HSE06 + SOC gives ordered Sr0.8Ca0.2Te (I4/mmm) a Seebeck coefficient α at 900 K without doping of -354 μV K⁻¹.
HSE predicts that the H interstitial in Cu2MgGeTe4 (I-42m) has a (+/-) thermodynamic transition level above the valence band edge of 0.49 eV and a (+/-) thermodynamic transition level below the conduction band edge of 0.39 eV.
r²SCAN + SOC predicts that Fe2Ni9Ir (P4/mmm) has an orbital moment of Fe for c-axis magnetisation of 0.050 Bohr magnetons, an orbital moment of Ir for c-axis magnetisation of 0.190 Bohr magnetons, a Fe orbital moment for magnetization along [110] of 0.055 Bohr magnetons and an Ir orbital moment for magnetization along [110] of 0.229 Bohr magnetons.
r²SCAN+rVV10 with HSE06 band edges predicts that Sb(0001) on SiO2(001) (α-cristobalite structure) has a Schottky barrier Φ_n of 2.35 eV.
r²SCAN predicts that BaCu2SiSeS3 (P1) has a one-dimensional rms displacement of Ba atoms at 298 K of 0.119 Å, a one-dimensional rms displacement of Cu atoms at 298 K of 0.157 Å, a one-dimensional rms displacement of Si atoms at 298 K of 0.101 Å, a one-dimensional rms displacement of Se atoms at 298 K of 0.116 Å and a one-dimensional rms displacement of S atoms at 298 K of 0.115 Å.
r²SCAN gives SrAu2 (I41/amd) a magnitude of the Au quadrupole coupling constant of 402 MHz and a frequency of the uppermost Au NQR line of 213 MHz.
HSE06 + SOC gives Ba3Ge2N2 (P21/m) a Seebeck coefficient α at 300 K without doping of -5 μV K⁻¹.
r²SCAN gives LaMgCoGe2 (I-4m2) a V_zz(La) of 3.06 ×10²¹ V/m², an EFG asymmetry parameter η at the La site of 0.12, a magnitude of the La quadrupole coupling constant of 15.2 MHz, a frequency of the uppermost La NQR line of 3.26 MHz, a V_zz(Mg) of -0.30 ×10²¹ V/m² and an EFG asymmetry parameter η at the Mg site of 0.48.